First-principles data

When Ga4PN3 (space group P-43m) is calculated with WC (remark: doubtful: it includes the strain energy of another functional's geometry), the mixing energy relative to GaN and GaP in the F-43m structure is 195.6 meV/atom.